First-principles data

## loss of SiH3⁺ from gaseous Al(SiH3)3⁺ to leave neutral Al(SiH3)2
ωB97M-V//ωB97X-D3(BJ) results
remark: not checked against measurements
reaction energy for dissociation at 0 K: 2.59 eV

## reaction Ti(C2H5)CpCl2* → TiCpCl2* + C2H5* on Al-terminated γ-TiAl(110)
r²SCAN+rVV10//rev-vdW-DF2 results
remark: this method puts whole depositions too far uphill; the energy of spin polarization is rev-vdW-DF2's; the slab's lower magnetic state isn't used
ΔE of reaction with adsorbates at infinite separation: -0.57 eV

## adsorbed CH2CHCH2 on CoSi(100) (mixed Co/Si termination, SiCl precoverage 8.5 nm⁻²), surface cell area 1.17 nm²
optB88-vdW//rev-vdW-DF2 results
remark: the same calculation in rev-vdW-DF2 missed its lab check on clean surfaces; the program warned about an electronic state; an adsorbed state may be short-lived; the search may have missed a lower arrangement of the layer
ΔEf [CH4(g)/H2(g) reference]: 3.92 eV

## dipolar dissociation (DD) channel e⁻ + AlH(OSiH3) → [SiH3O]⁻ + [AlH]⁺ + e⁻ (gas phase)
PBE0-D3(BJ)//ωB97X-D3(BJ) results
remark: not checked against measurements
0 K thermochemical threshold energy: 9.35 eV

## Cu on W's site in amorphous WSi2, mean over sites
PBEsol on r²SCAN geometries results
remark: not checked against measurements; a learned potential made the glass; some hops differ from the host atom's; sites were chosen for an easy hop of the host's atom
defect-pair binding energy with a neighbouring V_W (positive: attractive, negative: repulsive): 0.23 eV
vacancy-hop activation energy relative to W self-diffusion (migration barrier difference minus binding energy): -1.57 eV

## dissociation of adsorbed SiH2I into adsorbed SiHI and an adsorbed H atom on Si-terminated PtSi(011) (axes b < a < c)
r²SCAN+rVV10//rev-vdW-DF2 results
remark: the same calculation in rev-vdW-DF2 missed its lab check
activation barrier relative to the adsorbed reactant: 0.62 eV

## gas-phase reaction CH3N(CH3)CH2C(CH3)O → CH3N(CH2)CH3 + CH3CO
r²SCAN-D4//PBE0-D3(BJ) results
remark: not checked against measurements
molar enthalpy of reaction at 298 K: 282.2 kJ/mol

## bare NiAl(110), Cl atom (bonded to Mo, and to Al of the surface; Cl-Mo 2.68 Å, Cl-surface Al 2.25 Å) of intact adsorbed MoOCl4, coverage 1.08 per nm²
r²SCAN ΔSCF on r²SCAN+rVV10 geometries results
remark: its lab check passed, but had no case like this; may be in another magnetic state; at best metastable, as a reacted form is lower
Cl 2p3/2 XPS peak position on a Fermi-referenced binding-energy scale calibrated with one measured line: 198.30 eV

## an adatom of Ti on the S face on free-standing monolayer WSSe (Janus 2H)
dielectric-dependent range-separated hybrid r²SCAN results
stable defect charge q (EF = midgap): 0.00 e
maximum stable defect charge q_max: 2 e
smallest stable q (signed): 0.00 e

## oxidative attack of HO2⁻ on the Ge–H bond of the germanium model cluster GeH(GeH3)2-H in water, 1 further explicit water, etchant at 1 mol/L, one-step oxidation
ωB97M-V/C-PCM//B3LYP-D4 results
remark: this method missed its lab check; probably too high, as this functional overestimates saddles with a long O-O bond; with so few waters the separated reactants lie too high, so the etchant seems too reactive; ωB97M-V's barriers for Ge and SiGe are far above those from measured etch rates
activation free energy at 25 °C (largest rise from the reactants or any earlier minimum): 130.6 kJ/mol
log10 of the Eyring rate constant per bond (s⁻¹) at 25 °C and 1 M etchant: -10.1

## SiOCH, modeled as methylated amorphous SiO2 with 2.8 Si-CH3 and 1.4 OH per nm², reaction [C2H3O2]* + Ru(EtCp)(NC4H4) → EtCp* + [C2H3O2]Ru(NC4H4) (Ru(EtCp)(NC4H4) = (ethylcyclopentadienyl)(pyrrolyl)ruthenium) at a full inhibitor layer of acetic acid (bound by AcOH + OH* → C2H3O2* + H2O; 0.7 per nm²), cell footprint 1.45 nm², gas pressure set to 10 Pa
transition-state theory on ωB97M-V//r²SCAN+rVV10 results
remark: not checked against measurements; a higher saddle may lie on the way; from a constrained structure, not a true saddle; one patch of a glass that a learned potential made; the constraint may raise the top; the slab may have a lower form; with estimated vibrations
log10 of the rate constant from the adsorbed state in s⁻¹ at 250 °C: -26.0

## Ru(0001) slab, initially bare, with S surface coverage of 11.9 atoms per square nanometre, 0.76 nm² surface cell
r²SCAN+rVV10 results
remark: a rebuilt layer, which a real surface needn't reach
average Bader atomic charge before the modification, for lifted surface Ru bonded to 4 of the added S: -0.06 e
mean Bader charge after the modification, lifted surface Ru bonded to 4 S of the added atoms: 0.50 e
avg. d(Ru–Ru) of intact backbonds before modification (lifted surface Ru bound to 4 added S): 2.697 angstrom
average length of the intact Ru–Ru back bonds after surface modification, for a lifted surface Ru bonded to 4 added S: 3.002 angstrom

## (Li, Ti)-codoped w-GaN with Li on 2.08% and Ti on 4.17% of cation sites, zero pressure, one Ga45Ti2LiN48 SQS
r²SCAN results
remark: not checked against measurements
k_t²: 1.6 %

## missing O atom with 2 H atoms added, near the boundary of amorphous Al2O3 on amorphous InGaZnO4, 2.4 Å into the a-InGaZnO4 from interface 1
r²SCAN results
remark: one site in one model; a nearby site is lower; a lower state of another sort isn't counted; a lower structure may be missing; the passivant doesn't stay bonded at the defect; includes a wider rearrangement of the stack; not checked against measurements
binding energy, positive = bound, referenced to 2 separate H interstitial atoms 4.7 Å into the amorphous InGaZnO4, at EF = EV(a-InGaZnO4): -1.10 eV
binding energy relative to 2 separated H interstitials 4.7 Å deep in amorphous InGaZnO4 (positive for binding), with the Fermi level at the a-InGaZnO4 midgap: -1.10 eV

## H adatom on the Rh(111) surface with an initial SiCl areal density of 7.0 nm⁻², surface cell area 1.01 nm²
optB88-vdW//rev-vdW-DF2 results
remark: the same calculation in rev-vdW-DF2 missed its lab check on clean surfaces
E_f [reference species: H2(g)]: -0.36 eV
E_ads − E_ads(clean surface), positive if weaker: 0.10 eV

## rock salt-type GaN:Li,Nb (12.5% Li, 12.5% Nb, relative to all cations), zero pressure, one Ga36Li6Nb6N48 SQS
r²SCAN results
remark: not checked against measurements
a-axis lattice parameter: 4.266 angstrom

## CoSi2 (cobalt disilicide) (space group #225), Cr_i
r²SCAN results
point-defect relaxation volume from a 192-site supercell calculation: 7.1 Å³
distance from the point-defect atom to the closest silicon atom: 2.44 angstrom
Bader net charge of the chromium atom forming the defect: 0.66 e
Cr defect site moment along the supercell's total magnetic moment: 1.90 μ_B

## TiSi2 (space group Cmcm), Ti vacancy
r²SCAN results
point-defect relaxation volume from a 108-site supercell calculation: -4.9 Å³

## isolated neutral Mn–Os atom pair, lowest state found, φ defined by V(r) = (Z_1Z_2e²/4πε_0r)φ(r)
scalar-relativistic r²SCAN results
remark: not checked against measurements
screening function at an interatomic distance of 0.3 Å: 0.114
screening function at an interatomic distance of 0.35 Å: 0.0886
screening function at an interatomic distance of 0.4 Å: 0.0686
screening function at an interatomic distance of 0.45 Å: 0.0539
screening function at an interatomic distance of 0.5 Å: 0.0429
screening function at an interatomic distance of 0.6 Å: 0.0279

## Al3Sc (scandium trialuminide) (space group #221), Ga_Al at the (111) SISF, rigid-body shift (1/3)[-1-12]
r²SCAN results
remark: not checked against measurements
segregation energy at the site closest to the fault plane (negative = bound): -0.012 eV
Δγ per 1% of sites (dilute random solution estimate): 0.6 mJ/m²

## Sc single atom on suspended monolayer h-BN with a single V_B defect, saddle-point geometry for through-sheet diffusion
r²SCAN+rVV10 results
energy cost of deforming the sheet: 1.54 eV

## gaseous AlH2(NiPr2)
PBE0-D3(BJ) results
Al-L bond length (L bound through H): 1.583 angstrom
Al-L bond length (L bound through N): 1.776 angstrom
IAO atomic charge at the Al center: 0.77 e
QTAIM atomic charge q(Al) at the central atom: 2.27 e

## (0001)-oriented α-Al2O3 with a hydroxylated surface, 15.3 bridge-bonded OH per nm², reaction O-AlMe(OiPr)* + H2O → O-Al(OH)(OiPr)* + CH4 (co-reactant's ligand exchange; following O-H* + AlMe2(OiPr) → O-AlMe(OiPr)* + CH4; the grafted Al is bonded to one O and one OH of the surface), 1.37 nm² surface cell
transition-state theory on r²SCAN+rVV10 results
remark: this method missed its lab check on barriers
log10 k (s⁻¹) for barrier crossing from the adsorbed state, 300 °C: 7.0
log10 k (s⁻¹) for barrier crossing from the adsorbed state, 400 °C: 7.8

## freestanding monolayer 2H-MoTe2 with N2 at the Te site
rev-vdW-DF2 results
remark: such values missed their lab check
charge-state transition level (0/-1) referenced to the VBM: 0.88 eV
charge-state transition level (0/-1) under the CBM: 0.23 eV
absolute (0/-1) transition level (vacuum level = 0): -4.20 eV

## single Al atom on free-standing monolayer 1H-WSe2 with one Se of the top layer substituted by O, adsorbed state for incidence from below
r²SCAN+rVV10 results
remark: this method missed its lab check
z (mid-plane of the sheet = 0): -3.49 angstrom

## amorphous HfO2 with 6.7 OH per nm², reaction O-H* + EtI → O-C2H5* + HI (EtI = iodoethane), 1.19 nm² cell, gas at 10 Pa
transition-state theory on rev-vdW-DF2//r²SCAN+rVV10 results
remark: not checked against measurements; one patch of a glass that a learned potential made
−kB d ln k_des/d(1/T) of the gaseous product at 250 °C: 0.33 eV
decadic logarithm of the rate constant for release of the gaseous product from the surface in s⁻¹ at 250 °C: 11.9

## vitreous Sc2O3, reaction Sc-O + H2O → Sc-OH + H-O of one molecule with one Sc-O bond, one bond chosen for a low-lying TS, d(Sc–O) = 2.02 Å, ∠Sc–O–Sc = 98° and 123° from this bond, 6 O on the attacked Sc, 3 Sc on the leaving O
rev-vdW-DF2 on r²SCAN+rVV10 geometries results
remark: the same calculation in r2SCAN+rVV10 missed its lab check on reaction energies; a learned potential made the glass; other bonds change too; the search is unsure in glasses with a metal; the attacked bond doesn't fully break
energy change on reaction, starting from the free gas and the gas-free glass (negative when favoured): -0.47 eV

## gas-phase ion-pair formation e⁻ + MeCH=NH → CH2CHNH⁺ (rearranged) + H⁻ + e⁻, parent molecule: ethanimine
PBE0-D3(BJ)//ωB97X-D3(BJ) results
remark: not checked against measurements
0 K thermochemical threshold energy: 11.34 eV

## gaseous Ru(dmae), name: (2-dimethylaminoethoxo)ruthenium
r²SCAN-D4//ωB97X-D3(BJ) results
remark: not checked against measurements; a ground state's spin is unsure
ionization energy without geometry relaxation: 5.67 eV
adiabatic IP: 5.61 eV
adiabatic electron affinity (EA_a): 0.61 eV

## chlorine-on-oxygen substitutional defect in amorphous indium-gallium-zinc oxide (In:Ga:Zn molar ratio of 3:1:1), O site with original O–In bond lengths of 2.10, 2.18, 2.23 and 2.40 Å, EF at the CBM, referenced to ½Cl2 and ½O2
HSE results
remark: a learned potential made the glass; not checked against measurements; one site in one model
defect formation energy E^f[X^q] for q = +1: 1.12 eV

## gas-phase dissociative electron attachment e⁻ + MeNH2 → CH3⁻ + NH2, parent molecule: methylamine
ωB97M-V//ωB97X-D3(BJ) results
remark: not checked against measurements
0 K thermochemical threshold energy: 3.53 eV

## a-TiO2 with a surface OH coverage of 4.1 per nm², reaction O-H* + Ti(NMe2)4 → O-Ti(NMe2)3* + HNMe2 (Ti(NMe2)4 = tetrakis(dimethylamido)titanium) at a full inhibitor layer of acetic acid (bound by AcOH + OH* → C2H3O2* + H2O; 4.1 per nm²), less one molecule per cell,, 1.46 nm² supercell
rev-vdW-DF2//r²SCAN+rVV10 results
remark: not checked against measurements; from a constrained structure, not a true saddle; one patch of a glass that a learned potential made
TS energy relative to separated reactants: -0.71 eV